Computed values

Ta₆MgC₃S₆ (space group C2/m, no. 12) by r2SCAN => compression modulus 107 GPa
ScMoAl (space group Imma) by r2SCAN => compression modulus 131 GPa
IrLuBa₂O₆ (space group Fm3̄m, no. 225) by r2SCAN => compression modulus 158 GPa
Al₂Ir₃Ta (space group P4/mmm, no. 123) by r2SCAN => compression modulus 270 GPa
Al₂AgLa₃ (space group P4/mmm, no. 123) by r2SCAN => compression modulus 51 GPa
Zn₂AgZr₂ (space group P4/mbm, no. 127) by r2SCAN => compression modulus 116 GPa
V₂Y₂O₇ (space group P1̄, no. 2) by r2SCAN+U => compression modulus 114 GPa
Al₄AuLaGe₂ (space group R3̄m, no. 166) by r2SCAN => compression modulus 88 GPa